Computed values

Task: estimate the HSE06 result for iridium on the aluminum site (IrAl) in corundum (aluminum oxide) (-3 charge state, S = 1/2, symmetry close to C1) (remark: this charge is never the stable one).
Answer: sum of Al atomic spin populations 0.05 electrons, sum of Ir atomic spin populations 0.69 electrons and sum of O atomic spin populations 0.26 electrons

Q: What does HSE06 give for an aluminum–fluorine defect pair (AlZr–FO) in ordered Hf$_{0.5}$Zr$_{0.5}$O$_2$ [Pc, monoclinic] (ferroelectric orthorhombic phase with alternating (001) planes of Hf and Zr, q = -1, S = 1/2, at the O site neighboring 1 Hf and 2 Zr at 2.11 Å on average, near-C1 symmetry)?
A: The sum of Al atomic spin populations is 0.00 electrons, the sum of F atomic spin populations is 0.05 electrons, the sum of Hf atomic spin populations is 0.15 electrons, the sum of O atomic spin populations is 0.27 electrons and the sum of Zr atomic spin populations is 0.53 electrons.

Task: estimate the HSE06 result for a silicon–zirconium defect pair (SiAl–ZrAl) in aluminum nitride (+1 charge state, S = 1/2, symmetry close to C1).
Answer: sum of Al atomic spin populations 0.15 electrons, sum of N atomic spin populations 0.22 electrons, sum of Si atomic spin populations 0.01 electrons and sum of Zr atomic spin populations 0.61 electrons

Task: estimate the r²SCAN on HSE06 geometries result for an aluminum–vacancy defect pair (AlZr–VO) in m-zirconium dioxide (defect charge 0, S = 1/2, O position (3 × Zr, d$_{avg}$ = 2.09 Å), ~C1 point symmetry).
Answer: sum of Al atomic spin populations 0.04 electrons, sum of O atomic spin populations 0.31 electrons and sum of Zr atomic spin populations 0.64 electrons

Q: What does DD-PBE0 on HSE06 geometries give for an aluminum–scandium defect pair (AlHf–ScHf) in polar orthorhombic hafnia [Pca2$_1$, orthorhombic] (-1 charge state, S = 1/2, symmetry close to C1) (remark: this charge is never the stable one; the electron may be partly the host's own)?
A: The sum of Al atomic spin populations is -0.01 electrons, the sum of Hf atomic spin populations is -0.01 electrons, the sum of O atomic spin populations is 1.02 electrons and the sum of Sc atomic spin populations is 0.00 electrons.